With r2SCAN molecular dynamics, we obtain for one impact of a neutral 50 eV Ar atom on clean Cu(111) surface (incident along the normal, on a line that passes 1.39 Å from Cu at the top and 1.43 Å from Cu at the top, slab at 0 K, depths below the host's highest atom, negative above it) (remark: one trajectory, not a mean) a depth of the projectile (at 0.8 fs) of -3.72 Å, a depth of the projectile (at 5 fs) of -3.07 Å, a depth of the projectile (at 9.2 fs) of -2.42 Å, a depth of the projectile (at 13.4 fs) of -1.77 Å, a depth of the projectile (at 17.8 fs) of -1.12 Å and a depth of the projectile (at 22.7 fs) of -0.49 Å.